DFT results

PBEsol run on Cd2K2OSe2 in C2/m, #12, +3% biaxial strain in (010), no Poisson relaxation finished: lowest optical-branch frequency at the BZ center (negative for an imaginary mode) = 58.10 cm^-1
r2SCAN+SOC run on Heusler VGaFe2, (001)-plane biaxial strain: -1.5% finished: average volume per atom = 11.1 Å3/atom